Computed values

Na5Au3 [I4/mcm] | r²SCAN | average partial charge on sodium by Bader partitioning 0.77 e | average partial charge on gold by Bader partitioning -1.29 e
Na2PdS2 [Cmc21] | r²SCAN | average partial charge on sodium by Bader partitioning 0.86 e | average partial charge on palladium by Bader partitioning 0.18 e | average partial charge on sulfur by Bader partitioning -0.95 e
Sc4PtCu3 [P4/mmm] | r²SCAN | average partial charge on scandium by Bader partitioning 1.55 e | average partial charge on platinum by Bader partitioning -2.21 e | average partial charge on copper by Bader partitioning -1.32 e
K3Cu2NiBr9 [C2/m] | r2SCAN+U+rVV10 | average partial charge on potassium by Bader partitioning 0.87 e | average partial charge on copper by Bader partitioning 0.77 e | average partial charge on nickel by Bader partitioning 0.99 e | average partial charge on bromine by Bader partitioning -0.57 e
Ag4Au8In [Pmm2] | r²SCAN | average partial charge on silver by Bader partitioning 0.21 e | average partial charge on gold by Bader partitioning -0.17 e | average partial charge on indium by Bader partitioning 0.51 e
ZnMn2O8 [P-3] | r2SCAN+rVV10 | average partial charge on zinc by Bader partitioning 1.52 e | average partial charge on manganese by Bader partitioning 2.10 e | average partial charge on oxygen by Bader partitioning -0.72 e
NpB2O6 [C2] | r2SCAN+rVV10 | average partial charge on neptunium by Bader partitioning 2.95 e | average partial charge on boron by Bader partitioning 2.43 e | average partial charge on oxygen by Bader partitioning -1.30 e
Ti2PdPtGe2 [Pm] | r²SCAN | average partial charge on titanium by Bader partitioning 1.56 e | average partial charge on palladium by Bader partitioning -1.24 e | average partial charge on platinum by Bader partitioning -1.64 e | average partial charge on germanium by Bader partitioning -0.12 e
LaRhIrSb2 [P4/nmm] | r²SCAN | average partial charge on lanthanum by Bader partitioning 1.61 e | average partial charge on rhodium by Bader partitioning -0.68 e | average partial charge on iridium by Bader partitioning -1.33 e | average partial charge on antimony by Bader partitioning 0.20 e
DyIr2Si2 [I4/mmm] | r²SCAN | average partial charge on dysprosium by Bader partitioning 1.70 e | average partial charge on iridium by Bader partitioning -1.63 e | average partial charge on silicon by Bader partitioning 0.78 e
CrPd3Au2 [Cmmm] | r²SCAN | average partial charge on chromium by Bader partitioning 0.98 e | average partial charge on palladium by Bader partitioning -0.20 e | average partial charge on gold by Bader partitioning -0.19 e
LaCu2Zn9 [I41/amd] | r²SCAN | average partial charge on lanthanum by Bader partitioning 1.47 e | average partial charge on copper by Bader partitioning -0.36 e | average partial charge on zinc by Bader partitioning -0.08 e
Y2AgSb4 [P-4m2] | r2SCAN+rVV10 | average partial charge on yttrium by Bader partitioning 1.69 e | average partial charge on silver by Bader partitioning -0.50 e | average partial charge on antimony by Bader partitioning -0.72 e
LiTlCoF6 [P42nm] | r2SCAN+U | average partial charge on lithium by Bader partitioning 0.93 e | average partial charge on thallium by Bader partitioning 1.95 e | average partial charge on cobalt by Bader partitioning 1.56 e | average partial charge on fluorine by Bader partitioning -0.74 e
YPtB4 [I4/mmm] | r²SCAN | average partial charge on yttrium by Bader partitioning 1.90 e | average partial charge on platinum by Bader partitioning -0.78 e | average partial charge on boron by Bader partitioning -0.28 e
Hf2Ru5GaSi2 [P4/mbm] | r²SCAN | average partial charge on hafnium by Bader partitioning 1.75 e | average partial charge on ruthenium by Bader partitioning -1.07 e | average partial charge on gallium by Bader partitioning 0.36 e | average partial charge on silicon by Bader partitioning 0.74 e